Simulation summary

transition-state theory on optB88-vdW//r2SCAN+rVV10 predicts that the reaction O-H* + MoO2(acac)2 → O-MoO2(acac)* + Hacac (MoO2(acac)2 = bis(acetylacetonato)dioxomolybdenum) at a full inhibitor layer of (dimethylamino)trimethylsilane (bound by SiMe3(NMe2) + H* → SiC3H9* + C2H7N; 2.7 per nm²), less one molecule per cell, on a-Al₂O₃ with an OH site density of 7.2 sites/nm² (A = 1.11 nm², P = 10 Pa) (remark: not checked against measurements; crowded by its periodic images; one patch of a glass that a learned potential made; the slab has a lower form; with estimated vibrations) has a log10 of the net turnover frequency in s⁻¹ at 150 °C, neglecting competing reactions of 1.5, a log10 of the net turnover frequency in s⁻¹ at 250 °C, neglecting competing reactions of 3.5 and a log10 of the net turnover frequency in s⁻¹ at 350 °C, neglecting competing reactions of 2.9.
transition-state theory on HSE06-D3(BJ)//r2SCAN+rVV10 gives the reaction Mo(CO)3(cht·H)* + H2 → MoH(CO)3* + cht·H2 on methylated amorphous SiO2 (a model of SiOCH), with 2.8 Si-CH3 and 1.4 OH per nm², carrying the product of O-H* + Mo(cht)(CO)3 → O-Mo(CO)3(cht·H)* (1.45 nm² cell, gas at 10 Pa) (remark: not checked against measurements; a higher saddle may lie on the way; one patch of a glass that a learned potential made; the precursor's own reaction is doubtful; the slab may have a lower form; with estimated vibrations) a log10 of the net turnover frequency in s⁻¹ at 150 °C, neglecting competing reactions of -8.9, a log10 of the net turnover frequency in s⁻¹ at 250 °C, neglecting competing reactions of -6.8, a log10 of the net turnover frequency in s⁻¹ at 350 °C, neglecting competing reactions of -5.3 and a log10 of the net turnover frequency in s⁻¹ at 450 °C, neglecting competing reactions of -4.3.
transition-state theory on HSE06-D3(BJ)//r2SCAN+rVV10 gives the reaction Zr(NMe2)4 → Zr(NMe2)4* (between the inhibitors; Zr(NMe2)4 = tetrakis(dimethylamido)zirconium) at a full inhibitor layer of butanethiol (bound by BuSH + OH* → C4H9S* + H2O; 3.0 per nm²), less one molecule per cell, on hydroxylated m-ZrO₂(1̄11) slab carrying 4.5 bridging OH per nm² (A = 1.33 nm², P = 10 Pa) (remark: not checked against measurements; a lower path may exist; from a constrained structure, not a true saddle; the product can fall back, so it assumes a further step that takes 1 s; the top may be a constrained point on the way into the layer; with estimated vibrations) a log10 of the net turnover frequency in s⁻¹ at 150 °C, neglecting competing reactions of 1.9, a log10 of the net turnover frequency in s⁻¹ at 250 °C, neglecting competing reactions of -2.5 and a log10 of the net turnover frequency in s⁻¹ at 350 °C, neglecting competing reactions of -5.5.
transition-state theory on HSE06-D3(BJ)//r2SCAN+rVV10 gives the reaction O-H* + Hf(NMe2)4 → O-Hf(NMe2)3* + HNMe2 (Hf(NMe2)4 = tetrakis(dimethylamido)hafnium) at a full inhibitor layer of bis(dimethylamino)dimethylsilane (bound by SiMe2(NMe2)2 + H* → SiC4H12N* + C2H7N; 1.7 per nm²) on amorphous HfO2 with 6.7 OH per nm² (1.19 nm² cell, gas at 10 Pa) (remark: not checked against measurements; from a constrained structure, not a true saddle; includes a rearrangement of the surface; one patch of a glass that a learned potential made; the top may be a constrained point on the way into the layer; with estimated vibrations) a log10 of the net turnover frequency in s⁻¹ at 150 °C, neglecting competing reactions of -8.0, a log10 of the net turnover frequency in s⁻¹ at 250 °C, neglecting competing reactions of -7.8 and a log10 of the net turnover frequency in s⁻¹ at 350 °C, neglecting competing reactions of -7.6.
transition-state theory on optB88-vdW//r2SCAN+rVV10 gives the reaction C6H6N* + H2 → aniline + H* at a full inhibitor layer of aniline (bound by aniline → C6H6N* + ½ H2; 2.7 per nm²) on bare W(110) (1.48 nm² cell, gas at 10 Pa) (remark: r2SCAN+rVV10 missed its lab check on layers' densities and losses; the loss may only thin the layer) a log10 of the net turnover frequency in s⁻¹ at 150 °C, neglecting competing reactions of -16.6, a log10 of the net turnover frequency in s⁻¹ at 250 °C, neglecting competing reactions of -9.8, a log10 of the net turnover frequency in s⁻¹ at 350 °C, neglecting competing reactions of -6.4 and a log10 of the net turnover frequency in s⁻¹ at 450 °C, neglecting competing reactions of -4.3.
transition-state theory on optB88-vdW//r2SCAN+rVV10 gives the reaction [C8H17S]* + HfCp(NMe2)3 → NMe2* + [C8H17S]Hf(C5H5)(NMe2)2 (HfCp(NMe2)3 = (cyclopentadienyl)tris(dimethylamido)hafnium) at a full inhibitor layer of 1-octanethiol (bound by OctSH → C8H17S* + ½ H2; 5.7 per nm²), less one molecule per cell, on bare Ru(0001) (1.57 nm² cell, gas at 10 Pa) (remark: not checked against measurements; from a constrained structure, not a true saddle; the final products' energy is unknown; the reference layer relaxed to a lower form; with estimated vibrations) a log10 of the net turnover frequency in s⁻¹ at 150 °C, neglecting competing reactions of -67.7, a log10 of the net turnover frequency in s⁻¹ at 250 °C, neglecting competing reactions of -56.1 and a log10 of the net turnover frequency in s⁻¹ at 350 °C, neglecting competing reactions of -48.2.
transition-state theory on optB88-vdW//r2SCAN+rVV10 predicts that the reaction Hf(NMe2)4 → C8H23HfN4* + H* (by C-H scission; Hf(NMe2)4 = tetrakis(dimethylamido)hafnium) at a full inhibitor layer of aniline (bound by aniline → C6H6N* + ½ H2; 3.7 per nm²), less one molecule per cell, on clean Cu(110) (A = 1.08 nm², P = 10 Pa) (remark: not checked against measurements; assumes that the H is carried off; with estimated vibrations) has a log10 of the net turnover frequency in s⁻¹ at 150 °C, neglecting competing reactions of 4.1, a log10 of the net turnover frequency in s⁻¹ at 250 °C, neglecting competing reactions of 2.9 and a log10 of the net turnover frequency in s⁻¹ at 350 °C, neglecting competing reactions of 1.6.
transition-state theory on optB88-vdW//r2SCAN+rVV10 gives the reaction C6H5S* + H2 → PhSH + H* at a full inhibitor layer of benzenethiol (bound by PhSH → C6H5S* + ½ H2; 2.8 per nm²) on clean TiN (100) facet (A = 1.78 nm², P = 10 Pa) (remark: r2SCAN+rVV10 missed its lab check on layers' densities and losses; other bonds change too; the loss may only thin the layer) a log10 of the net turnover frequency in s⁻¹ at 150 °C, neglecting competing reactions of -19.3, a log10 of the net turnover frequency in s⁻¹ at 250 °C, neglecting competing reactions of -14.1, a log10 of the net turnover frequency in s⁻¹ at 350 °C, neglecting competing reactions of -10.6 and a log10 of the net turnover frequency in s⁻¹ at 450 °C, neglecting competing reactions of -8.0.
transition-state theory on optB88-vdW//r2SCAN+rVV10 gives the reaction N-H* + HfCl4 → N-HfCl3* + HCl at a full inhibitor layer of octylphosphonic acid (bound by OctPO3H2 + NH2* → PC8H18O3* + NH3; 4.3 per nm²), less one molecule per cell, on amorphous Si₃N₄ surface with 4.3 NH₂ nm⁻² and 4.3 NH nm⁻² (A = 1.16 nm², P = 10 Pa) (remark: not checked against measurements; its edge-sharing tetrahedra may be unusually reactive; one patch of a glass that a learned potential made; the reference layer relaxed to a lower form; the slab has a lower form; with estimated vibrations) a log10 of the net turnover frequency in s⁻¹ at 150 °C, neglecting competing reactions of -16.8, a log10 of the net turnover frequency in s⁻¹ at 250 °C, neglecting competing reactions of -14.0 and a log10 of the net turnover frequency in s⁻¹ at 350 °C, neglecting competing reactions of -12.0.
transition-state theory on ωB97M-V//r2SCAN+rVV10 gives the reaction O-H* + Hf(MeCp)2Me(OMe) → O-Hf(MeCp)2Me* + MeOH (Hf(MeCp)2Me(OMe) = methoxo(methyl)bis(methylcyclopentadienyl)hafnium) on OH/H-terminated Si(100)-(2×1) (one of each per dimer, all OH on the same side of the dimer row) (A = 1.18 nm², P = 10 Pa) (remark: r2SCAN+rVV10 missed its lab check on sticking probabilities) a log10 of the net turnover frequency in s⁻¹ at 150 °C, neglecting competing reactions of 2.6, a log10 of the net turnover frequency in s⁻¹ at 250 °C, neglecting competing reactions of 1.2, a log10 of the net turnover frequency in s⁻¹ at 350 °C, neglecting competing reactions of 0.2 and a log10 of the net turnover frequency in s⁻¹ at 450 °C, neglecting competing reactions of -0.4.